- MnFe in P4/nmm: DFT-PBEsol theoretical density 8.593 g/cm^3, mean nearest-neighbour (NN) spacing 2.383 Å, length of lattice vector a 2.754 Å, lattice parameter c 5.646 Å, average Fe-site bond length (14 nearest neighbors) 2.568 Å
- trigonal MoSnS2Te2 in P-3m1: r2SCAN+rVV10 (remark: doubtful: the cell's symmetry or starting geometry may have kept it from a lower structure) theoretical density 6.280 g/cm^3, mean nearest-neighbour (NN) spacing 2.824 Å, length of lattice vector a 3.224 Å, lattice parameter c 15.68 Å, average Mo-site bond length (6 nearest neighbors) 2.424 Å
- trigonal Mg2Y3Al in P-3m1: DFT-r2SCAN theoretical density 3.650 g/cm^3, mean nearest-neighbour (NN) spacing 3.207 Å, length of lattice vector a 5.273 Å, lattice parameter c 6.468 Å, average Al-site bond length (8 nearest neighbors) 3.216 Å
- orthorhombic MnSb4 in Fmmm: DFT-PBEsol theoretical density 6.933 g/cm^3, mean nearest-neighbour (NN) spacing 2.749 Å, length of lattice vector a 6.305 Å, lattice constant b 6.393 Å, lattice parameter c 12.88 Å, average Sb-site bond length (8 nearest neighbors) 3.080 Å
- tetragonal CuCd2Sn3O6 in P4mm: r2SCAN+rVV10 theoretical density 6.363 g/cm^3, mean nearest-neighbour (NN) spacing 2.142 Å, length of lattice vector a 3.867 Å, lattice parameter c 12.93 Å, average Cu-site bond length (4 nearest neighbors) 1.947 Å
- hexagonal La3NbSb5 in P63/mcm: DFT-PBEsol theoretical density 7.747 g/cm^3, mean nearest-neighbour (NN) spacing 3.035 Å, length of lattice vector a 9.431 Å, lattice parameter c 6.224 Å, average Nb-site bond length (8 nearest neighbors) 2.939 Å
- monoclinic CoRuFe16 in C2/m: DFT-PBEsol theoretical density 9.634 g/cm^3, mean nearest-neighbour (NN) spacing 2.388 Å, length of lattice vector a 8.047 Å, lattice constant b 7.282 Å, lattice parameter c 6.849 Å, ∠(a, c) of the conventional cell 115.2 °
- tetragonal ZrCrPt6 in P4/mmm: DFT-PBEsol theoretical density 17.91 g/cm^3, mean nearest-neighbour (NN) spacing 2.759 Å, length of lattice vector a 3.936 Å, lattice parameter c 7.863 Å, average Zr-site bond length (12 nearest neighbors) 2.803 Å
- tetragonal CaBiSe2F in P4/nmm: DFT-HSE06 theoretical density 5.929 g/cm^3, mean nearest-neighbour (NN) spacing 2.592 Å, length of lattice vector a 4.050 Å, lattice parameter c 14.55 Å, average Ca-site bond length (4 nearest neighbors) 2.401 Å
- KVS2 in R3m: DFT-PBEsol theoretical density 3.219 g/cm^3, mean nearest-neighbour (NN) spacing 2.591 Å, length of lattice vector a 3.591 Å, lattice parameter c 21.37 Å, average K-site bond length (6 nearest neighbors) 3.077 Å
- cubic Pt7Ge in Fm-3m, uniaxially strained by +2% along [110]: DFT-r2SCAN theoretical density 19.46 g/cm^3, mean nearest-neighbour (NN) spacing 2.767 Å, d_min(Ge–first shell) 2.767 Å, longest Ge–neighbour distance in the first coordination sphere 2.842 Å, strain averaged over the two transverse directions -0.849 %
- hexagonal MoFe3 in P63/mmc: DFT-PBEsol theoretical density 9.780 g/cm^3, mean nearest-neighbour (NN) spacing 2.458 Å, length of lattice vector a 5.053 Å, lattice parameter c 4.047 Å, average Fe-site bond length (12 nearest neighbors) 2.506 Å
- cubic Ni7Mg in Fm-3m, ε_biax = -0.5% in the (001) plane: DFT-PBEsol theoretical density 8.323 g/cm^3, mean nearest-neighbour (NN) spacing 2.476 Å, d_min(Ni–first shell) 2.476 Å, longest Ni–neighbour distance in the first coordination sphere 2.490 Å, (001) out-of-plane strain 0.614 %
- A15 V3Al, ε_biax = +1% in the (001) plane: DFT-r2SCAN theoretical density 5.453 g/cm^3, mean nearest-neighbour (NN) spacing 2.405 Å, d_min(V–first shell) 2.308 Å, longest V–neighbour distance in the first coordination sphere 2.968 Å, (001) out-of-plane strain -2.089 %
- TaTiWMo5 in I4mm: DFT-r2SCAN theoretical density 11.66 g/cm^3, mean nearest-neighbour (NN) spacing 2.732 Å, length of lattice vector a 4.480 Å, lattice parameter c 12.66 Å, average W-site bond length (8 nearest neighbors) 2.739 Å
- hexagonal Ca2AgCuAs2 in P-6m2: DFT-r2SCAN theoretical density 5.227 g/cm^3, mean nearest-neighbour (NN) spacing 2.720 Å, length of lattice vector a 4.326 Å, lattice parameter c 7.868 Å, average Cu-site bond length (3 nearest neighbors) 2.498 Å
- Au2AlF5 in Immm: DFT-PBEsol theoretical density 8.172 g/cm^3, mean nearest-neighbour (NN) spacing 1.980 Å, length of lattice vector a 3.669 Å, lattice constant b 5.846 Å, average Au-site bond length (6 nearest neighbors) 2.510 Å
- tetragonal Cd2HgS3 in I4/mmm: DFT-r2SCAN theoretical density 6.989 g/cm^3, mean nearest-neighbour (NN) spacing 2.730 Å, length of lattice vector a 3.862 Å, lattice parameter c 16.62 Å, average S-site bond length (6 nearest neighbors) 2.744 Å
- orthorhombic Pd2GeSi in Pmma: DFT-PBEsol theoretical density 8.873 g/cm^3, mean nearest-neighbour (NN) spacing 2.529 Å, length of lattice vector a 4.810 Å, lattice constant b 4.810 Å, lattice parameter c 5.073 Å, average Pd-site bond length (6 nearest neighbors) 2.554 Å
- BeHgCuS3 in Imm2: DFT-r2SCAN theoretical density 5.468 g/cm^3, mean nearest-neighbour (NN) spacing 2.243 Å, length of lattice vector a 3.607 Å, lattice constant b 3.647 Å, lattice parameter c 17.05 Å, average Cu-site bond length (4 nearest neighbors) 2.256 Å
- Pd3Pb4 in C2/m: DFT-r2SCAN theoretical density 11.85 g/cm^3, mean nearest-neighbour (NN) spacing 2.809 Å, length of lattice vector a 13.15 Å, lattice constant b 4.388 Å, lattice parameter c 5.801 Å, ∠(a, c) of the conventional cell 105.9 °
- triclinic PdRh3Ni4As2P2 in P1: DFT-r2SCAN theoretical density 9.400 g/cm^3, mean nearest-neighbour (NN) spacing 2.285 Å, length of lattice vector a 6.975 Å, lattice constant b 6.977 Å, lattice parameter c 7.123 Å
- VMo3S7Se in P3m1: r2SCAN+D3(BJ) theoretical density 4.916 g/cm^3, mean nearest-neighbour (NN) spacing 2.399 Å, length of lattice vector a 3.185 Å, lattice parameter c 24.69 Å, average V-site bond length (6 nearest neighbors) 2.357 Å
- Zr3TiO8 in P-43m, +1.2% biaxial strain in the (001) plane: DFT-HSE06 theoretical density 5.662 g/cm^3, mean nearest-neighbour (NN) spacing 1.992 Å, d_min(Zr–first shell) 2.080 Å, longest Zr–neighbour distance in the first coordination sphere 2.380 Å, (001) out-of-plane strain -0.829 %
- cubic Ag7Ge in Fm-3m: DFT-r2SCAN theoretical density 9.919 g/cm^3, mean nearest-neighbour (NN) spacing 2.904 Å, length of lattice vector a 8.214 Å, average Ag-site bond length (12 nearest neighbors) 2.904 Å
- cubic Zr3Ga in Pm-3m: DFT-r2SCAN theoretical density 6.958 g/cm^3, mean nearest-neighbour (NN) spacing 3.071 Å, length of lattice vector a 4.344 Å, average Zr-site bond length (12 nearest neighbors) 3.071 Å
- CsRbCdNiF6 in F-43m, spins alternating (111) planes: DFT-r2SCAN theoretical density 5.347 g/cm^3, mean nearest-neighbour (NN) spacing 2.251 Å
- tetragonal Ca4Ag4Bi3Sb in I4mm: DFT-PBEsol theoretical density 7.246 g/cm^3, mean nearest-neighbour (NN) spacing 3.010 Å, length of lattice vector a 6.474 Å, lattice parameter c 14.66 Å, average Ca-site bond length (9 nearest neighbors) 3.234 Å
- monoclinic La2TaNbN4O2 in Pm: DFT-HSE06 theoretical density 7.994 g/cm^3, mean nearest-neighbour (NN) spacing 2.057 Å, length of lattice vector a 5.672 Å, lattice constant b 4.064 Å, lattice parameter c 5.765 Å, ∠(a, c) of the conventional cell 90.56 °
- monoclinic Pd4AgAu2 in C2, Imm2-type ordering: DFT-r2SCAN theoretical density 13.75 g/cm^3, mean nearest-neighbour (NN) spacing 2.797 Å
- orthorhombic PdGa in Pnma: DFT-PBEsol theoretical density 9.795 g/cm^3, mean nearest-neighbour (NN) spacing 2.551 Å, length of lattice vector a 5.374 Å, lattice constant b 4.223 Å, lattice parameter c 5.264 Å, average Ga-site bond length (6 nearest neighbors) 2.610 Å
- cubic Pb2CoSbO6 in Fm-3m: DFT-r2SCAN (remark: doubtful: the cells may be in different spin or electronic states, so their differences needn't come from the stated change) theoretical density 9.130 g/cm^3, mean nearest-neighbour (NN) spacing 2.148 Å, length of lattice vector a 7.952 Å